Calculated properties

monoclinic ZnAu$_{2}$Cu$_{2}$ in C2/m by r2SCAN → principal EFG component V$_{zz}$ at the Au site -6.63 ×10²¹ V/m², electric field gradient asymmetry η at the gold nucleus 0.78
tetragonal PtRh$_{4}$Sc$_{5}$ in P4/mmm by r2SCAN → principal EFG component V$_{zz}$ at the Pt site -4.72 ×10²¹ V/m², electric field gradient asymmetry η at the platinum nucleus 0.00
tetragonal AuPtNi$_{2}$ in P4/mmm by r2SCAN → principal EFG component V$_{zz}$ at the Pt site 3.43 ×10²¹ V/m², electric field gradient asymmetry η at the platinum nucleus 0.00
Sc4PdPtCu2 in R-3m by r2SCAN → principal EFG component V$_{zz}$ at the Pt site 1.16 ×10²¹ V/m², electric field gradient asymmetry η at the platinum nucleus 0.00
orthorhombic Sn$_{2}$IrSr in Cmcm by r2SCAN → principal EFG component V$_{zz}$ at the Ir site -9.77 ×10²¹ V/m², electric field gradient asymmetry η at the iridium nucleus 0.16
monoclinic IrYLaGe$_{2}$ in C2/m by r2SCAN → principal EFG component V$_{zz}$ at the Ir site 39.9 ×10²¹ V/m², electric field gradient asymmetry η at the iridium nucleus 0.08, Ir NQCC (absolute value) 786 MHz, max. NQR freq. (Ir) 394 MHz
Rb4Au2SbP in Amm2 by r²SCAN+rVV10 → principal EFG component V$_{zz}$ at the Au site -54.3 ×10²¹ V/m², electric field gradient asymmetry η at the gold nucleus 0.04, Au NQCC (absolute value) 718 MHz, max. NQR freq. (Au) 359 MHz
orthorhombic In$_{4}$PtSr in Pmma by r2SCAN → principal EFG component V$_{zz}$ at the Pt site -4.97 ×10²¹ V/m², electric field gradient asymmetry η at the platinum nucleus 0.91